DFT results

BrCl2HRb4 (P2/m) (+0.5% strain applied along the [100] axis) was studied in HSE06, where its longest Cl–X distance (X = first-shell neighbor) equals 3.407 Å and its average Poisson strain equals -0.145 %. Within r2SCAN+D3(BJ), potassium sulfhydrate (KHS) (P21/m) (remark: without LO-TO splitting) is found to have a top zone-centre optical mode of 2653 cm^-1. Br2Li4O (I4/mmm) (+1.5% strain applied along the [110] axis) was studied in PBEsol, where its average volume per atom equals 14.8 A^3/atom. ScGaAl2N4 (P3m1) (+0.5% uniaxial strain along [0001]) was studied in PBEsol, where its theoretical lowest direct bandgap equals 3.033 eV.